BaInF5 in P21/c | r2SCAN | G: 22 GPa | tensile modulus: 56 GPa
Co32Si15B in Pm | r2SCAN | G: 112 GPa | tensile modulus: 288 GPa
Mg2HfTiO6 in R-3 | r2SCAN+U | G: 87 GPa | tensile modulus: 222 GPa
InB3P4 in I-42m | r2SCAN | G: 99 GPa | tensile modulus: 236 GPa
PoO(TeO3) in Pnma | r2SCAN+rVV10 | G: 31 GPa | tensile modulus: 79 GPa
LiTmHfSe4 in P4_122 | r2SCAN+rVV10 | G: 21 GPa | tensile modulus: 56 GPa
FeAuO3 in Pnma | r2SCAN+U | G: 53 GPa | tensile modulus: 142 GPa
BiTaO4 in P2/c | r2SCAN | G: 58 GPa | tensile modulus: 151 GPa